crystal & symmetry & method & volume [Å³ per atom] \\
\hline
hexagonal HfGeC6 & P63mc & r2SCAN & 18 \\
Pd4Au5 & C2/m & r2SCAN & 16 \\